Simulation summary

Formula	Symmetry	Functional	Volume [Å³/atom]
monoclinic AsS$_{2}$SbY$_{4}$	P2/m, monoclinic	r2SCAN	24